Calculated properties

Al substituting for Sn in a sheet of NbSn2S6 (1 in 8) was studied in r2SCAN+D3(BJ), where its density of states within about 0.4 eV of the Fermi level equals 0.217 states/eV per atom.
CsHPtF6 [C2] was studied in r²SCAN, where its lattice constant a equals 8.024 Å and its lattice constant c equals 4.823 Å.
The (100) surface of VHfTaC3 [I4mm] (6.3 Å film) was studied in PBEsol, where its work function equals 4.17 eV.
A (010) film of SiS2 (about 12 Å thick, with Se for the outermost S) was studied in HSE06, where its ionization potential equals 6.96 eV.
Within r2SCAN+SOC, YPt2Ge [Pnma] is found to have a density of states within about 0.4 eV of the Fermi level of 0.333 states/eV per atom.
MAX-phase Mo2GaC was studied in HISS, where its density of states within about 0.2 eV of the Fermi level equals 0.426 states/eV per atom.
Within r²SCAN, Sb substituting for V in ilmenite-type CuVO3 [R-3] (1 in 8) is found to have a calculated widest gap near the Fermi level of 0.525 eV and a calculated gap between filled and empty levels of 0.525 eV.
Within r²SCAN, the Pt-Ni compound Pt3Ni5 [Cmmm] is found to have a density of states within about 0.4 eV of the Fermi level of 1.100 states/eV per atom, a spin polarisation near the Fermi level of -66.67 % and a largest spin moment on one atom of 0.931 μB.
Within r²SCAN, a Cd_In center (site 2 of 3) in Ag-In compound Ag2In5 [I4/mmm] (site fraction 1/25) is found to have a mean distance from the doped site to its 13 nearest neighbours of 3.199 Å and a change in volume per atom of -0.533 %.
Within r²SCAN, a Ti_Zr center (site 3 of 4) in HfZr4CN4 [I4mm] (site fraction 1/20) is found to have a density of states within about 0.4 eV of the Fermi level of 0.283 states/eV per atom.
A (10-10)-oriented surface of Mg-La-Cu compound MgLaCu [P-62m] (slab thickness = 13.2 Å) was studied in HSE06, where its density of states within about 0.2 eV of the Fermi level equals 0.846 states/eV per atom.
An In_Sc^{0} center (next to 2 In and 10 Sc) in Sc-In compound Sc7In [Fm-3m] (32-atom supercell, Sc-rich conditions) was studied in PBEsol, where its formation energy equals 0.20 eV.
Within MS1, a (110)-oriented surface of La-Zn-Al compound LaZnAl [C2/m] (slab thickness = 15.8 Å) is found to have a density of states within about 0.2 eV of the Fermi level of 0.560 states/eV per atom.
Within PBEsol, Ga8Al2N4As5P [Pm] is found to have a density of states within about 0.4 eV of the Fermi level of 0.113 states/eV per atom and an energy of mixing from Ga4AlN2P3 and Ga4AlN2As3 in the R3m structure of 3.238 meV/atom.
Within HSE06, an Al_C center in cesium trifluoromethanolate [P21/c] (12.5% Al doping) is found to have a lattice constant a of 6.099 Å, a lattice constant b of 7.935 Å, a lattice constant c of 9.671 Å, a mean distance from the doped site to its nearest neighbour of 1.670 Å and a change in volume per atom of 1.713 %.
Within PBEsol, the indium nickel oxide InNiO3 [R3c] is found to have a magnetic moment of 0.15 μB/atom.
Within r²SCAN, a (100)-oriented surface of Sc4CNO2 [I4/mmm] (slab thickness = 9.0 Å) is found to have a mean distance to the nearest neighbour of 2.194 Å, a distance between the film's outermost nuclei of 6.907 Å and a shortest distance between two atoms of 2.160 Å.
Within r²SCAN, trichromium dicarbide [R-3c] is found to have a density of states within about 0.4 eV of the Fermi level of 1.035 states/eV per atom.
A (101)-oriented surface of Sc-Mo compound Sc3Mo4 [I4/mmm] (slab thickness = 9.4 Å) was studied in HSE06 (remark: doubtful: it includes the strain energy of another functional's geometry), where its surface energy equals 2.18 J/m2.
Within r²SCAN, Ga5ScN6 [Pmm2] is found to have a calculated band gap of 2.36 eV.
A B_i^{0} center in Sn4As3S [Cmmm] (supercell of 32 atoms) was studied in AM05, where its density of states within about 0.4 eV of the Fermi level equals 0.384 states/eV per atom.
Within PBEsol, a V_Ag^{0} center in lithium strontium silver oxide LiSr2AgO4 [P4/mmm] (supercell of 32 atoms) is found to have a net spin moment of the cell of 3 μB and a largest spin moment on one atom of 0.501 μB.
Within rev-vdW-DF2, a V_N^{0} center (next to 6 Hf) in magnesium hafnium nitride MgHf3N4 [Pm-3m] (relative to the pure elements, supercell of 32 atoms) (remark: doubtful: it includes the strain energy of another functional's geometry) is found to have a formation energy of 4.22 eV.
Within PBEsol, Cd8Te3Se4S [Cm] is found to have a formation energy of -0.48 eV/atom.
Within HSE06, a V_La^{0} center in La-Pt-Sn compound LaPtSn [P31m] (relative to the pure elements, supercell of 27 atoms) (remark: doubtful: it includes the strain energy of another functional's geometry) is found to have a formation energy of 3.77 eV.
Within PBEsol, a neutral Al vacancy in FeAlSi [I4mm] (27-atom cell, from the pure elements) is found to have a formation energy of 0.51 eV.
Within r²SCAN, a Pd_Pt center (4-fold site) in Sr-Pt-Ag-Sn compound Sr2Pt3AgSn4 [P-4m2] (site fraction 1/12) is found to have a density of states within about 0.4 eV of the Fermi level of 0.432 states/eV per atom.
An O_i^{0} center in Zr8C4O [P-4m2] (relative to the pure elements, supercell of 26 atoms) was studied in PBEsol, where its formation energy equals -5.87 eV.
A (101)-oriented surface of La-Y-Sn compound La4YSn3 [I4/mcm] (slab thickness = 11.1 Å) was studied in HISS, where its density of states within about 0.2 eV of the Fermi level equals 0.745 states/eV per atom.
Within LDA, a (11-20)-oriented surface of MgCd3STe3 [R3m] (slab thickness = 4.5 Å) is found to have an ionization potential of 5.82 eV.
Within PBEsol, a Zn_Ga center in Ca-Mg-Ga compound Ca2Mg3Ga [R-3m] (site fraction 1/4) is found to have a substitution energy of 0.42 eV.
Within HISS, a (110)-oriented surface of Ag2GeSbS4 [Pmn21] (slab thickness = 10.3 Å) (remark: doubtful: it includes the strain energy of another functional's geometry) is found to have a surface energy of -0.16 J/m2.